Formula & Space group & System & Method & Remark & Result \\
\hline
NiAl & Pm-3m & under a constant hydrostatic tension of 2 GPa, in shear on (110) along [001], other stresses relaxed, stress and strain counted from the hydrostatic state & DFT (r2SCAN) & not checked against measurements; in r2SCAN an instability sets in before the peak & ideal shear strength (first peak of the true stress) 17.9 GPa; engineering shear strain at the peak stress 24.5 % \\
CdSe & P63mc & wurtzite structure, in shear on (0001) along [2-1-10], other stresses relaxed & RPBE & the same calculation in r2SCAN missed its lab check & ideal shear strength (first peak of the true stress) 2.61 GPa \\
ZrAl$_{3}$ & I4/mmm & D0₂₃, shear on the (001) plane in the [010] direction, remaining stress components relaxed to zero & DFT (r2SCAN) & this method missed its lab check & ideal shear strength (first peak of the true stress) 14.9 GPa; ratio of the ideal strength to the shear modulus 0.161 \\
AlN & F-43m & fully relaxed (111)[-1-12] shear deformation & DFT (PBEsol) & the same calculation in r2SCAN missed its lab check; in r2SCAN an instability sets in before the peak & ideal shear strength (first peak of the true stress) 32.6 GPa \\
InP & P6$_{3}$mc & WZ, (0001)[1-100] shear loading, other σ$_{ij}$ = 0 & DFT (r2SCAN) & this method missed its lab check & ideal shear strength (first peak of the true stress) 5.80 GPa; ratio of the ideal strength to the shear modulus 0.205 \\
AlAs & F-43m & in shear on (001) along [110], other stresses relaxed & DFT (PBEsol) & the same calculation in r2SCAN missed its lab check & ideal shear strength (first peak of the true stress) 10.9 GPa \\
PtAl2 & Fm-3m & fluorite-type structure, under a constant hydrostatic pressure of 8 GPa, in shear on (001) along [110], other stresses relaxed, stress and strain counted from the hydrostatic state & DFT (r2SCAN) & not checked against measurements; in r2SCAN an instability sets in before the peak & ideal shear strength (first peak of the true stress) 9.13 GPa; engineering shear strain at the peak stress 31.5 % \\
Ag$_{3}$Sn & Pmmn & D0ₐ-type (b < c < a), shear on the (010) plane in the [001] direction, all other stresses relaxed to zero & DFT (PBEsol) & the same calculation in r2SCAN missed its lab check & ideal shear strength (first peak of the true stress) 2.48 GPa \\
BaF2 & Fm-3m & fluorite-type structure, in shear on (111) along [11-2], other stresses relaxed & DFT (PBEsol) & the same calculation in r2SCAN missed its lab check; in r2SCAN an instability sets in before the peak; the crystal gives way abruptly & ideal shear strength (first peak of the true stress) 8.42 GPa \\
Rh & Fm-3m & fully relaxed (110)[1-10] shear deformation & DFT (PBEsol) & the same calculation in r2SCAN missed its lab check; in r2SCAN an instability sets in before the peak & ideal shear strength (first peak of the true stress) 20.7 GPa \\
SiC & F-43m & fully relaxed (001)[100] shear deformation & HSE06 on r²SCAN geometries & the same calculation in r2SCAN missed its lab check & ideal shear strength (estimated at r2SCAN's peak strain) 66.7 GPa \\
Ni2Si & Pnma & Co2Si-type structure, axes b < a < c, in shear on (010) along [100], other stresses relaxed & RPBE & the same calculation in r2SCAN missed its lab check & ideal shear strength (first peak of the true stress) 5.86 GPa \\
Be & P6$_{3}$/mmc & fully relaxed (0001)[1-100] shear deformation & DFT (PBEsol) & the same calculation in r2SCAN missed its lab check & ideal shear strength (first peak of the true stress) 16.9 GPa \\
CdS & P63mc & wurtzite structure, in shear on (0001) along [2-1-10], other stresses relaxed & DFT (r2SCAN) & this method missed its lab check & ideal shear strength (first peak of the true stress) 2.71 GPa; ratio of the ideal strength to the shear modulus 0.182 \\
LiF & Fm-3m & in shear on (001) along [110], other stresses relaxed & RPBE & the same calculation in r2SCAN missed its lab check & ideal shear strength (first peak of the true stress) 7.12 GPa \\
Ge & Fd-3m & ordered alloy with Al on 1 of 16 Ge sites, neutral Ge15Al cell of symmetry F-43m, in shear on (111) along [11-2], other stresses relaxed & DFT (PBEsol) & not checked against measurements; earlier instabilities weren't tested & ideal shear strength (first peak of the true stress) 4.61 GPa; engineering shear strain at the peak stress 24.5 %; change in the ideal shear strength from the pure host's -2.7 % \\